crystal & symmetry & case & functional & lowest optical phonon at the zone centre (negative if imaginary) [cm⁻¹] \\
\hline
monoclinic GeHfO$_8$Sn$_2$ & Pm & - & r2SCAN+rVV10 & 43.61 \\
cubic Ag$_2$AuSn & Fm$\bar{3}$m & - & PBE & 71.94 \\
orthorhombic Ca$_2$Cl$_5$Hf$_2$Sn & Immm & - & PET-OMat-S (machine-learned potential) & 44.81 \\
trigonal ordered AlTe$_{0.25}$Se$_{0.25}$S$_{0.5}$ & P3m1 & at a pressure of 6 GPa & PBEsol+D3(BJ)+SOC & 41.86 \\